- rhombohedral Al7P5As2 in R3m, rhombohedral: HSE06 hybrid DFT calculated widest gap near the Fermi level 1.907 eV, calculated gap between filled and empty levels 1.907 eV
- Ti3ZnAl2 in P4/mmm, Pb substituting for Al, 1 in 18: r2SCAN+rVV10 density of states within about 0.4 eV of the Fermi level 0.825 states/eV per atom
- In2Ir, (110)-oriented film, about 9 Å thick, with Sn for the outermost In: WC calculated band gap 0.00 eV
- Pd5Zn4Al in P4/mmm: PET-OMat-S (machine-learned potential) volume 14.5 Å³ per atom
- orthorhombic Pd4SiP in Fddd, orthorhombic, Ge atom occupying a Si lattice site (GeSi), 1 in 4: r2SCAN meta-GGA density of states within about 0.4 eV of the Fermi level 0.535 states/eV per atom
- tetragonal AgCsBr2Cl in I4/mmm, tetragonal: HSE06 hybrid DFT calculated widest gap near the Fermi level 2.561 eV, calculated gap between filled and empty levels 0.000 eV
- orthorhombic Ti5Sb in Cmmm, orthorhombic: r2SCAN-L (remark: doubtful: it includes the strain energy of another functional's geometry) formation energy -0.23 eV per atom
- monoclinic MnCa2SbO6 in P21/m, monoclinic, Fe atom occupying a Mn lattice site (FeMn), 1 in 4: r2SCAN meta-GGA (remark: not the ground state) lattice constant a 5.490 Å, lattice constant b 7.637 Å, lattice constant c 5.594 Å, mean distance from the doped site to its 4 nearest neighbours 1.993 Å, change in volume per atom -0.226 %